## amorphous SiO₂ with a surface OH density of 4.1 nm⁻², band of the O-H stretch of hydrogen-bonded OH bonded to Si (the higher in wavenumber of 2 such; 2 modes per cell) at the reacting site before the step O-H* + (O)2Hf(C5H5)(NMe2)* → (O)3Hf(C5H5)* + HNMe2 (earlier: HfCp(NMe2)3 binds at O-H and loses NMe2 as HNMe2, then the grafted group loses NMe2 as HNMe2 to another O-H), A_cell = 1.5 nm²
DFT (PBEsol) results
remark: not checked against measurements; one small patch, and a learned potential made the glass
infrared intensity (per cell, field normal to the surface): 33 km/mol